First-principles data

YPt2Si [Pnma], r2SCAN structure, axes c < b < a by LAK -> specific Sharvin conductance, (111) plane 0.317 ×10¹⁵ S/m²